Computed values

r2SCAN+rVV10 predicts that ThTa2O7 (C2/m) has a G-modulus of 62 GPa and a Young's modulus of 168 GPa.

DFT (r2SCAN) gives BiSbO₅ (P2₁2₁2₁) a G-modulus of 28 GPa and a Young's modulus of 75 GPa.

r2SCAN+rVV10 gives Dy2CdTe4 (Fd-3m) a G-modulus of 14 GPa and a Young's modulus of 39 GPa.

r2SCAN+rVV10 predicts that alpha-Tl₂Te₂O₅ has a G-modulus of 14 GPa and a Young's modulus of 35 GPa.

DFT (r2SCAN) predicts that Pt₃Sc₂Ca (P4/mmm) has a G-modulus of 40 GPa and a Young's modulus of 108 GPa.

DFT (r2SCAN) predicts that Sn₄CoLa₂ (Amm2) has a G-modulus of 36 GPa and a Young's modulus of 90 GPa.

DFT (r2SCAN) predicts that Ti₃SiO (Cmcm) has a G-modulus of 101 GPa and a Young's modulus of 256 GPa.

DFT (r2SCAN) predicts that Ni2B (I4/mcm) has a G-modulus of 114 GPa and a Young's modulus of 300 GPa.

DFT (r2SCAN) gives Ta₂SiC (P6₃/mmc) a G-modulus of 120 GPa and a Young's modulus of 309 GPa.

r2SCAN+rVV10 predicts that KZn(CO3)F (P-6c2) has a G-modulus of 23 GPa and a Young's modulus of 61 GPa.

r2SCAN+rVV10 predicts that In₂CdGeAs₄ (I4̄2m) has a G-modulus of 30 GPa and a Young's modulus of 77 GPa.

r2SCAN+rVV10 predicts that Hf3AlN (Cmcm) has a G-modulus of 110 GPa and a Young's modulus of 270 GPa. Measurements on Hf3AlN (phase not stated) find a shear modulus of 100 GPa (ceramic) and a Young's modulus of 246 GPa (ceramic).

r2SCAN+U gives schafarzikite-type NiSb₂O₄ a G-modulus of 22 GPa and a Young's modulus of 59 GPa.

DFT (r2SCAN) gives PtSrO₃ (Pm3̄m) a G-modulus of 71 GPa and a Young's modulus of 187 GPa.

DFT (r2SCAN) predicts that SnRh₆W (P4/mmm) has a G-modulus of 132 GPa and a Young's modulus of 337 GPa.

r2SCAN+D4 predicts that Ga₄LaLi₂ (R3̄m) has a G-modulus of 47 GPa and a Young's modulus of 111 GPa.

r2SCAN+U predicts that MnZn₃S₄ (I4̄2m) has a G-modulus of 30 GPa and a Young's modulus of 78 GPa.

r2SCAN+rVV10 predicts that ZnCu₂SiTe₃S (P1) has a G-modulus of 30 GPa and a Young's modulus of 78 GPa.

DFT (r2SCAN) gives SnLa₂O (Cmcm) a G-modulus of 32 GPa and a Young's modulus of 82 GPa.

DFT (r2SCAN) predicts that Ga₂Fe₃Mn₃ (Pmmm) has a G-modulus of 64 GPa and a Young's modulus of 162 GPa.

DFT (r2SCAN) gives ThHfN2 (R-3m) a G-modulus of 144 GPa and a Young's modulus of 354 GPa.

r2SCAN+U predicts that CoBaO₂ (P3₁21) has a G-modulus of 32 GPa and a Young's modulus of 85 GPa.

r2SCAN+rVV10 gives AlLa₂Ge₂ (C2/c) a G-modulus of 45 GPa and a Young's modulus of 113 GPa.

DFT (r2SCAN) gives A15 Ta₃Sb a G-modulus of 92 GPa and a Young's modulus of 238 GPa.

DFT (r2SCAN) gives V₅TlSe₈ (Cm) a G-modulus of 31 GPa and a Young's modulus of 80 GPa.

DFT (r2SCAN) gives SnO2 (I-42d) a G-modulus of 6 GPa and a Young's modulus of 16 GPa. In the lab, SnO2 (P42/mnm) shows a shear modulus of 98 GPa (polycrystal, 293 K) and a Young's modulus of 263 GPa (298 K).

DFT (r2SCAN) predicts that Nb3Mo3SnGe (R3) has a G-modulus of 107 GPa and a Young's modulus of 274 GPa.

r2SCAN+U gives LTO lanthanum copper oxide a G-modulus of 65 GPa and a Young's modulus of 169 GPa. In experiments on it, the shear modulus is 62.92 GPa (ceramic, corrected to zero porosity) and the Young's modulus is 152 GPa (ceramic, corrected to zero porosity).

r2SCAN+rVV10 predicts that Pd₂La₂O₇ (Fd3̄m) has a G-modulus of 77 GPa and a Young's modulus of 203 GPa.

DFT (r2SCAN) predicts that La₄P₃Br (Cmmm) has a G-modulus of 40 GPa and a Young's modulus of 101 GPa.

r2SCAN+U gives VSc₂O₄ (C2/m) a G-modulus of 92 GPa and a Young's modulus of 227 GPa.

DFT (r2SCAN) predicts that Ta₃S₂ (Aem2) has a G-modulus of 76 GPa and a Young's modulus of 191 GPa.